Within r²SCAN, the (001) surface of NaMgPb (P4/nmm) is found to have a γ_surf of 0.21 J/m².
The (02-21) surface of K4Zn7Sn6Sb10 (R3c) was studied in r²SCAN, where its γ_surf equals 0.40 J/m².
The (310) surface of La4Ge3 (I-43d) was studied in r²SCAN, where its γ_surf equals 1.03 J/m².
Within r²SCAN, the (02-21) surface of SrTiO3 (R3c) is found to have a γ_surf of 1.24 J/m².
The (011) facet of (NO)(PF6) (No. 1) was studied in r2SCAN+rVV10, where its γ_surf equals 0.24 J/m².
The (100) facet of Rb4SnO4 (No. 142) (another cut) was studied in r²SCAN (remark: perhaps lowered by a distortion), where its γ_surf equals 0.29 J/m².
Within r2SCAN+rVV10, the (011) surface of Hf2Ge3 (Pmmn) is found to have a γ_surf of 1.51 J/m².
The (100) facet of CsRb3Hf4Ge3O16 (No. 1) was studied in r²SCAN (remark: may be polar), where its γ_surf equals 0.60 J/m².
The (111) surface of InTe (Fm-3m) was studied in r2SCAN+rVV10, where its γ_surf equals 0.40 J/m².
Within r2SCAN+rVV10, the (103) facet of Ta4SiAs3 (No. 25) is found to have a γ_surf of 2.27 J/m².
Within r²SCAN, the (10-13) surface of wurtzite InSb (P63mc) is found to have a γ_surf of 0.48 J/m².
The (20-1) facet of Pd7Te3 (No. 12) was studied in r²SCAN (remark: perhaps lowered by a distortion), where its γ_surf equals 0.45 J/m².
The (110) facet of Zn2Sb3As (No. 76) was studied in r²SCAN, where its γ_surf equals 0.52 J/m².
Within r²SCAN, the (111) facet of Hg2WO4 (No. 14) is found to have a γ_surf of 0.38 J/m².
Within r²SCAN, the (10-17) facet of TlPb2LaSnSe5 (No. 160) is found to have a γ_surf of 0.34 J/m².
The (010) facet of K3As4OBr2Cl4F7 (No. 1) was studied in r²SCAN, where its γ_surf equals 0.10 J/m².
Within r2SCAN+rVV10, the (11-20) facet of SeO2 (No. 176) is found to have a γ_surf of 0.34 J/m².
Within r2SCAN+D4, the (0001) surface of TaGe2P4 (R3m) is found to have a γ_surf of 0.15 J/m².
Within r²SCAN, the (210) facet of FeB-type MnB is found to have a γ_surf of 2.48 J/m².
The (310) surface of Hf3P4 (I-43d) was studied in r²SCAN, where its γ_surf equals 1.09 J/m².
Within r²SCAN, the (11-22) facet of LaGeSbO6 (No. 149) is found to have a γ_surf of 1.16 J/m².
Within r²SCAN, the (118) facet of LuCuAl4 (No. 139) is found to have a γ_surf of 1.34 J/m².
The (10-10) facet of Pd2Ga2Al (No. 164) was studied in r²SCAN, where its γ_surf equals 1.33 J/m².
Within r²SCAN, the (010) facet of Na2AlTaO5 (No. 9) is found to have a γ_surf of 1.33 J/m².